Simulation summary

Crystal	Symmetry	System	Method	Remark	Result
Cu3VSe2Te2	Cmm2	-	r2SCAN50	doubtful: the cells may be in different spin or electronic states, so their differences needn't come from the stated change	computed width of the largest electronic gap close to E_F 3.053 eV; computed gap between the highest occupied and lowest unoccupied levels 3.053 eV
ZrTeS4	-	Zr_Te⁰ center in a sheet, 36-atom host supercell, chemical potentials taken from the elemental phases	HSE06	doubtful: it includes the strain energy of another functional's geometry	formation energy -5.73 eV
Pb3CdSSe3(010) surface	Cm	slab thickness = 4.2 Å	HISS	doubtful: it includes the strain energy of another functional's geometry	surface formation energy 0.16 J/m^2
W2Ir3Zn	P4/mmm	Ga_Zn center, substitution level 1/4	PBEsol	-	density of states within about 0.4 eV of the Fermi energy 0.433 states/eV per atom
TaGaOCl4	C2	nanosheet, 1 monolayer	PBEsol	-	computed band gap 1.90 eV
RaAg2SnSe4(100) surface	I222	slab thickness = 10.5 Å	r2SCAN	doubtful: the cells may differ in a second way, such as a distortion that only some of them made, so their differences needn't come from the stated change	electron affinity χ 4.20 eV
Heusler TaNi2Al(110) surface	-	slab thickness = 8.4 Å	HSEsol+SOC	doubtful: it includes the strain energy of another functional's geometry	surface formation energy 2.40 J/m^2
Sn2CGe	Pmc21	-	LDA	-	computed band gap 0.00 eV